Simulation summary

bare Ru(0001) vs. a-HfO2 (6.7 OH/nm²), initial uptake of tetrakis(tert-butoxo)hafnium after the inhibitor bis(dimethylamino)dimethylsilane (100 Pa; a layer with a one-molecule gap in each cell wherever it stays), p_precursor = 10 Pa; transition-state theory on optB88-vdW//r2SCAN+rVV10 (no better than guessing on published processes) (remark: r2SCAN+rVV10 missed its lab check on sticking probabilities; first steps on ideal surfaces, not a film's selectivity; one patch of a glass that a learned potential made; this approach missed its lab check on selectivity; uptake on HfO2 is rough; uptake on Ru(0001) may be too high); base-10 logarithm of the uptake rate on Ru(0001) relative to HfO2 at 150 °C 0.0; base-10 logarithm of the uptake rate on Ru(0001) relative to HfO2 at 250 °C -0.7; base-10 logarithm of the uptake rate on Ru(0001) relative to HfO2 at 350 °C -1.1